compound  space group  system  experimental value  functional  remark  result
TiLiO₂  -  thin (001)-oriented layer, about 8 Å thick, with In for the outermost Ti  -  PBEsol  -  mean distance to the closest neighbouring atom 1.978 Å; thickness d from the bottommost to the topmost atom 8.255 Å; dNN between a substituted site and the rest of the film 2.041 Å
SnPbSSe  R3m  (11-20) facet, 8.4 Å film  -  PET-OMAD-S (machine-learned potential)  -  E_surf 0.29 J/m^2
AgCo  P-6m2  (11-20) facet, 5.4 Å film  -  RPBE  -  work function 4.07 eV
In₅As₃Sb₂  Cm  neutral antisite arsenic on the antimony sublattice (site 1 of 2), 30-atom cell  -  PBE  -  computed energy of the lowest unoccupied state relative to the highest occupied state 0.000 eV
MgZnBr3Cl  P-1  -  -  PET-OMat-S+D3(BJ) (machine-learned potential)  -  modulus of rigidity (Hill average) 11.67 GPa; Young's modulus (Voigt–Reuss–Hill average) 29.99 GPa; highest Γ-point phonon frequency of the simulation cell 292.3 1/cm; energy relative to the composition-weighted average of MgZnCl₄ and MgZnBr₄ in their C2/m forms 9.589 meV per atom; VRH Poisson's ratio 0.285
2H-WSSe  P63mc  sheet, 1 layer  -  PBE  doubtful  E_vac − E_CBM 3.22 eV
Cu  Fm-3m  (110) surface, 10.1 Å film  Cu (Fm-3m): mean surface energy = 1.67 J/m²  EAM (force field)  -  E_surf 1.41 J/m^2
Ga₃AlSbAs₃  R3m  -  -  PBE  -  crystallographic density Dx 4.771 g/cm^3; mean distance to the closest neighbouring atom 2.526 Å; lattice constant a 8.306 Å; cell length c 10.18 Å; average distance from Al to its 4 nearest neighbors 2.536 Å; average distance from Ga to its 4 nearest neighbors 2.548 Å
RhAsI  P3m1  -  -  PBE+D3(BJ)  -  lattice constant a 3.777 Å; cell length c 5.324 Å; crystallographic density Dx 7.694 g/cm^3; mean distance to the closest neighbouring atom 2.547 Å; mean spacing of neighbouring layers 5.324 Å
RuCo2IrSi8  Cmmm  -  -  PBEsol  doubtful: the cell and its end members may not have kept one structure  energy relative to the composition-weighted average of RuCo₃Si₈ and RuIr₃Si₈ in their Cmmm forms -4.995 meV per atom
Nb₂SSe₃  P3m1  neutral selenium vacancy (site 3 of 3), 24-atom cell, from the pure elements  -  rev-vdW-DF2  doubtful: it includes the strain energy of another functional's geometry  formation energy E_f 2.24 eV
indium monoselenide  R3m  2D sheet, 2 layers  bulk InSe (rhombohedral, R3m): smallest direct gap = 1.35 eV  GLLB-SC  -  computed direct band gap 1.989 eV
Al4BAs4Sb  P1  Be substituting for Al (site 1 of 4), 1 in 12  -  PBEsol  -  computed energy of the lowest unoccupied state relative to the highest occupied state 0.000 eV
MnTa₄S₈  P6₃/mmc  -  Mn0.25TaS2 (alloy): ordered moment = 4.2 μB (for Mn, 4.2 K)  optB86b-vdW  -  largest local spin magnetic moment μ_spin 3.835 μB
magnesium acetylide  I4/mmm  (001) facet, 8.4 Å film  -  r2SCAN  -  E_surf 1.09 J/m^2
HfSnGe2O8  C222  -  -  WC  doubtful: it includes the strain energy of another functional's geometry  energy relative to the composition-weighted average of SnGeO₄ and HfGeO₄ in their I-4m2 forms 4.716 meV per atom